DFT results

compound  symmetry  system  method  result
PtPdNi2Si4  Pm  -0.75% uniaxial strain along [010]  DFT (PBE)  longest distance from Pd to its first shell of neighbours 2.832 Å; mean transverse strain 0.295 %
ordered PdSi0.5Ge0.5  Pmc2_1  -  SevenNet-0 (machine-learned potential)  shear modulus (Hill average) 22.51 GPa; Young's modulus (Hill average) 63.63 GPa